Computed values

Q: What does GAM give for orthorhombic Mg3HgSe2Te2 [Amm2, No. 38] (remark: doubtful: it includes the strain energy of another functional's geometry)?
A: The formation energy is -0.45 eV per atom.

Q: What does GGA-PBEsol give for trigonal Nb2Co8NiGa [P3m1, No. 156]?
A: The formation energy is -0.10 eV per atom.